Calculated properties

initially bare rutile TiO2(110), after replacing 1.7 O per nm² by S, 1.15 nm² cell / r²SCAN+rVV10 (remark: sensitive to the slab's thickness) / number of broken back bonds per cell 0
isolated Ni atom adsorbed at the B-type ledge of Hf(0001) (triangular microfacet geometry) / RPBE (remark: the same calculation in r2SCAN+rVV10 missed its lab check on barriers; the program warned about an electronic state) / hopping activation energy along the base of the step 0.127 eV / E_a for step descent by hopping (initial state at the upper step edge) 1.278 eV / Ehrlich–Schwoebel barrier for hopping (step-descent saddle energy minus terrace saddle energy) 1.014 eV
(111)-oriented CaF2 surface, ligand transfer F* + HCl → Cl* + HF, which hands Cl to a top Ca atom (originally bonded to 7 F), in-plane supercell area: 1.52 nm2 / transition-state theory on rev-vdW-DF2//r²SCAN+rVV10 (remark: r2SCAN+rVV10 missed its lab check on barriers; a higher saddle may lie on the way; the products lie above the transition state) / log10 of the reaction rate per free site (s⁻¹) from the gas at 1 Torr and 150 °C 4.1 / log10 of the reaction rate per free site (s⁻¹) from the gas at 1 Torr and 250 °C 3.8 / log10 of the reaction rate per free site (s⁻¹) from the gas at 1 Torr and 350 °C 3.6 / common logarithm of the elementary-step rate constant in s⁻¹ at 150 °C, referenced to the adsorbed state 10.4 / common logarithm of the elementary-step rate constant in s⁻¹ at 250 °C, referenced to the adsorbed state 10.8 / common logarithm of the elementary-step rate constant in s⁻¹ at 350 °C, referenced to the adsorbed state 11.1
diamond cubic Si in Fd-3m, #227, substitutional In atom neighboring a substitutional C atom, charge 0, spin 1/2, about Cs symmetry, nucleus: In with 1 C at 2.31 Å and 3 Si at 2.56 to 2.61 Å, part of the defect, 2.61 Å from the atom with the most spin / r²SCAN on HSE06 geometries (remark: the cell is far too small for this state; the isotropic part lacks core polarization; in a test radical the isotropic part was over 25% off the all-electron value) / isotropic part of the ¹¹⁵In hyperfine interaction -59.9 MHz / b(¹¹⁵In) (A∥ = a + 2b) 30.8 MHz
(110)-oriented CuCl surface, reaction Cu* + Cl* + 2 CNCH3(g) → Cu vacancy + CuCl(CNCH3)2(g) at a top Cu atom (originally bonded to 3 Cl), in-plane supercell area: 1.60 nm2 / ωB97M-V//r²SCAN+rVV10 (remark: not checked against measurements; the whole slab distorted, so it may not be the real surface) / ΔE_rxn per atom removed (overall reaction) 0.21 eV
wurtzite GaN in P63mc, #186, native N interstitial neighboring Si on the Ga site, most favourable atomic arrangement for each defect charge / DFT-HSE06 (remark: not checked against measurements) / CTL (+1/0) referenced to the valence band edge, cell volume changed hydrostatically by -1.5% 1.778 eV / CTL (+1/0) referenced to the valence band edge, cell volume changed hydrostatically by +1.5% 1.796 eV / (+1/0) charge transition level above the VBM at -2% biaxial strain in the (001) plane 1.624 eV / (+1/0) charge transition level above the VBM at +2% biaxial strain in the (001) plane 1.643 eV / ε(+1/0) − E_VBM for the lowest-energy orientation under [100] uniaxial stress at -1% strain 1.733 eV / ε(+1/0) − E_VBM for the lowest-energy orientation under [100] uniaxial stress at +1% strain 1.759 eV
monoclinic (P21/c) HfO2 with Ti on 6.25% of the cation sites, clamped to the polar phase's (111) plane at -2% biaxial strain, in its own lowest orientation, one quasi-random Hf30Ti2O64 cell / r²SCAN+rVV10 (remark: the monoclinic phase is strongly distorted) / average AIM (Bader) charge of Hf 2.73 e
gaseous Ta(NEtMe)2, name: bis(ethylmethylamido)tantalum / binary-encounter-Bethe (BEB) theory on G0W0 levels//ωB97X-D3(BJ) (remark: not checked against measurements) / maximum of the total ionization cross section σ_ion(E) for electron collisions 31.0 Å² / electron kinetic energy at the ionisation cross-section peak (E_peak) 66 eV
a-InGaZnO (In:Ga:Zn = 2:1:3), Zn atom (bonded to 4 O; 3.88 Å from the defect) at interstitial H (charge -1; as a hydroxyl; nearest metals Zn at 2.4 Å, Zn at 2.5 Å, Ga at 2.5 Å, In at 2.8 Å and Ga at 3.0 Å) / DFT-r2SCAN (remark: not checked against measurements; a learned potential made the glass; metals trap two of the electrons, and in HSE06 such forms are almost never as stable as charge +1; includes a lasting rearrangement of the glass; without the cell's charged background, about 0.2 eV higher per unit of positive charge; with the core hole its sign may differ) / Zn 1s BE shift (initial state only) vs. mean Zn BE of the defect-free film -0.31 eV / initial-state Zn 1s core-level binding energy shift relative to the same atom in the defect-free structure -0.29 eV
interstitial Cl atom beneath the PtSi(011) surface with Si termination, axes b < a < c, 1.3 Cl atoms/nm², most stable site 2.37 to 4.73 Å deep / rev-vdW-DF2 (remark: metastable, as a structure with a displaced host atom lies lower) / Cl vibrational frequency (lowest of three modes, frozen lattice) 245 cm⁻¹ / ν_mid(Cl) (middle of 3 modes, fixed host) 296 cm⁻¹ / Cl vib. freq. (fixed host, max. of 3 modes) 325 cm⁻¹
clean Ge(111)-(2×2) with adatoms, reaction AsCl3(g) → AsCl2* + Cl* (dissociative adsorption; AsCl2 goes to the Ge rest atom and Cl to the Ge adatom) at an adatom and the nearest rest atom (bare Ge and bare Ge), 1.66 nm² simulation cell / r²SCAN+rVV10 (remark: this method missed its lab check on barriers; no saddle was found; the barrier from the intact adsorbed state is unknown) / activation energy relative to the initial point of the path 0.00 eV
Ni in Fm-3m, #225, vacancy-assisted diffusion of substitutional Zr on Ni sites, path: the lowest for long-range travel / RPBE / migration barrier 1.17 eV
pristine palladium (111) substrate, surface Pd atom (bonded to 9 Pd, and to Al of the adsorbate; level with the adsorbate-free surface's top heavy atom; one of 2 alike) beside the adsorbed product of the step AlMe3 → AlMe2* + Me*, areal coverage of 0.95 per square nanometer / RPBE ΔSCF on r²SCAN+rVV10 geometries (remark: its lab check passed, but had no case like this; the product may have lower forms) / binding energy of the Pd 3d5/2 photoemission line (zero at the Fermi level, calibrated using one measured line) 335.39 eV / Pd 3d5/2 chemical shift referenced to the substrate's own Pd 3d5/2 line 0.30 eV
a-InGaZnO (In:Ga:Zn = 1:4:1), O atom (bonded to 2 Ga and 2 Zn; 2.87 Å from the defect) at interstitial H (charge +1; as a hydroxyl; nearest metals Ga at 2.3 Å, Zn at 2.4 Å, Zn at 2.4 Å, Ga at 2.7 Å and Ga at 3.0 Å) / HSE06 on r²SCAN geometries (remark: such values missed their lab check; a learned potential made the glass) / electric quadrupole coupling constant C_Q of the O-17 nucleus 4.48 MHz
BP (F-43m) with C on 3.12% of the P sites (1.3×10²¹ cm⁻³), periodic array of neutral dopants, at the undoped r2SCAN lattice / DFT-r2SCAN (remark: not checked against measurements) / Δ(E_VBM − E_F) on switching on spin-orbit coupling for the pristine host in the rigid-band approximation (RBA) at the same p-type carrier density 0.014 eV
zinc-blende Ge0.5Si0.5, Ag on the Ge site, ordered model, q = -1, n_def = 1×10²⁰ cm⁻³, without phonon-carrier scattering / r²SCAN + T-matrix and Boltzmann transport (remark: this method missed its lab check on dopants that give free carriers; rough, as its electronic state depends on the k-points; the real, disordered material conducts heat much less well; sensitive to a small gap between the defect's levels) / 300 K lattice thermal conductivity with phonon MFPs boundary-limited to 20 nm 6.89 W m-1 K-1 / 300 K lattice thermal conductivity with phonon MFPs boundary-limited to 100 nm 12.4 W m-1 K-1 / 300 K lattice thermal conductivity with phonon MFPs boundary-limited to 1000 nm 18.3 W m-1 K-1